Calculated properties

| Formula | Symmetry | System | Theory | Remark | Magnetic moment per atom [μB/atom] | lab value |
|---|---|---|---|---|---|---|
| orthorhombic RuNO2F6 | Cmmm | at 6 GPa | optB88-vdW | - | 0.30 | - |
| cubic Sr2FeTaO6 | Fm-3m | - | r2SCAN meta-GGA | not the ground state | 0.50 | - |
| rhombohedral AuFeO2 | R-3m | - | r2SCAN meta-GGA | - | 1.24 | - |
| cubic calcium ferrate(IV) | - | on the lattice of SrFeO3 | DFT-LDA | - | 0.68 | - |
| tetragonal DyRh2PtB | P4/mmm | - | HSE06 hybrid DFT | - | 1.00 | - |
| trigonal TiV2S4Se2 | P-3m1 | on the lattice of TiSn2S4Se2 | HSE06 hybrid DFT | - | 0.25 | - |
| tetragonal Sn2MnO4 | P42/mbc | - | DFT (PBEsol) | not the ground state | 0.42 | - |
| rhombohedral LaFe2Ge | R-3m | - | HSE06 hybrid DFT | - | 1.21 | - |
| orthorhombic MnCuPtAu | Pmmm | - | AM05 | - | 0.00 | - |
| tetragonal MnAu2 | I4/mmm | - | WC | - | 1.35 | saturation moment per atom = 1.16 μB (in a saturating field, field-induced ferromagnetic state, above 20 kOe) |
| CoPt2 | Immm | - | DFT-LDA | - | 0.84 | - |
| cubic MnCoNiTl | F-43m | - | LDA+SOC | - | 1.22 | - |